GaN, zinc-for-gallium substitution complexed with a lithium-for-gallium substitution, charge -1, spin 1, about Cs symmetry, nucleus: Li with 4 N at 1.94 to 2.28 Å, part of the defect, 2.28 Å from the atom with the most spin; DD-PBE0 on HSE06 geometries; ⁷Li isotropic hyperfine coupling constant: -2.94 MHz; dipolar HFCC A_dip of ⁷Li (A∥ = A_iso + 2A_dip): -1.59 MHz; CQ(⁷Li): 0.34 MHz; spin-up minus spin-down electron count in the atom's Voronoi cell: 0.063 electrons
beta-Ga₂O₃, lithium-for-gallium substitution complexed with a chlorine-for-oxygen substitution, charge +1, spin 1, on the Ga site with 4 O at a mean 1.84 Å and the O site with 3 Ga at a mean 1.91 Å, about Cs symmetry, nucleus: Li with 3 O at 1.78 to 1.84 Å and 1 Cl at 2.24 Å, part of the defect, 1.84 Å from the atom with the most spin; DD-PBE0 on HSE06 geometries; ⁷Li isotropic hyperfine coupling constant: -4.18 MHz; dipolar HFCC A_dip of ⁷Li (A∥ = A_iso + 2A_dip): 1.97 MHz; CQ(⁷Li): -0.28 MHz; spin-up minus spin-down electron count in the atom's Voronoi cell: -0.011 electrons
AlN, nitrogen-site vacancy complexed with a lithium-for-aluminum substitution, charge -2, spin 1/2, about Cs symmetry, nucleus: Li with 3 N at 1.98 to 2.02 Å, part of the defect, 3.14 Å from the atom with the most spin; DD-PBE0 on HSE06 geometries; ⁷Li isotropic hyperfine coupling constant: -0.89 MHz; dipolar HFCC A_dip of ⁷Li (A∥ = A_iso + 2A_dip): 0.63 MHz; CQ(⁷Li): -0.26 MHz; spin-up minus spin-down electron count in the atom's Voronoi cell: 0.019 electrons
α-quartz SiO₂ in P3₂21, lithium in an interstitial position complexed with a zirconium-for-silicon substitution, charge 0, spin 1/2, about C2 symmetry, nucleus: Li with 4 O at 1.82 to 2.00 Å and 1 Si at 2.59 Å, part of the defect, 2.91 Å from the atom with the most spin; DD-PBE0 on HSE06 geometries; ⁷Li isotropic hyperfine coupling constant: 8.23 MHz; dipolar HFCC A_dip of ⁷Li (A∥ = A_iso + 2A_dip): 0.87 MHz; CQ(⁷Li): -0.16 MHz; spin-up minus spin-down electron count in the atom's Voronoi cell: 0.005 electrons
monoclinic HfO₂, lithium in an interstitial position complexed with a nitrogen-for-oxygen substitution, charge +1, spin 1/2, on the O site with 3 Hf at a mean 2.08 Å, about C1 symmetry, nucleus: Li with 4 O at 1.81 to 2.27 Å, 1 N at 2.11 Å and 3 Hf at 2.46 to 2.75 Å, part of the defect, 2.11 Å from the atom with the most spin; DD-PBE0 on HSE06 geometries (remark: this charge is never the stable one); ⁷Li isotropic hyperfine coupling constant: -1.17 MHz; dipolar HFCC A_dip of ⁷Li (A∥ = A_iso + 2A_dip): 2.31 MHz; CQ(⁷Li): 0.24 MHz; spin-up minus spin-down electron count in the atom's Voronoi cell: 0.002 electrons
MgO, magnesium-site vacancy complexed with a lithium-for-magnesium substitution, charge 0, spin 1/2, about C2v symmetry, nucleus: Li with 6 O at 1.90 to 2.23 Å, part of the defect, 2.07 Å from the atom with the most spin; r2SCAN on HSE06 geometries; ⁷Li isotropic hyperfine coupling constant: -5.71 MHz; dipolar HFCC A_dip of ⁷Li (A∥ = A_iso + 2A_dip): 2.53 MHz; CQ(⁷Li): 0.14 MHz; spin-up minus spin-down electron count in the atom's Voronoi cell: 0.006 electrons